Computed values

C21H36O8 in P1
functional: HSE06
computed band gap Eg: 6.36 eV

NaIO3 in Pnma
functional: HSE06
computed band gap Eg: 5.11 eV